Computed values

r²SCAN gives ZrMnFe [Cmcm] a magnetic moment of 0.00 μB per atom.

r²SCAN gives Nb2PdSn [Immm] a volume of 17.6 Å³ per atom.

r²SCAN gives KNa₂GdBr₆ [P2₁] a density of 3.78 g/cm³, an energy above competing phases of 13 meV/atom and a cohesive energy of 3.48 eV/atom.

r2SCAN+rVV10 gives CsTeF5 [Pnma] a calculated band gap of 5.41 eV.